Cu(111) with adsorbed HNCO and no other surface species or termination layer (molecular adsorbate, areal density 1.14 nm⁻²) was studied in r2SCAN+rVV10, where its q$_{ads}$ (Bader, net) equals -0.65 e and its adsorbate-induced work-function shift, Δφ equals 0.27 eV. Within r2SCAN ΔSCF, an O atom (neighbours Zn at 2.05 Å (which has 5 O), In at 2.12 Å (5 O), In at 2.18 Å (5 O), In at 2.27 Å (5 O); 2.72 Å from the defect) at an O vacancy holding one H (charge +1; as H on metal; the missing O was bonded to 3 In and 1 Zn; nearest metals In at 2.1 Å, In at 2.3 Å, In at 2.4 Å, Zn at 2.4 Å and Zn at 3.0 Å) in amorphous InGaZnO$_{4}$ (a-InGaZnO$_{4}$) (remark: not checked against measurements; a learned potential made the glass; without the cell's charged background, about 0.2 eV higher per unit of positive charge) is found to have a XPS chemical shift ΔE$_{b}$ of the O 1s level relative to its mean in the defect-free film of -0.03 eV.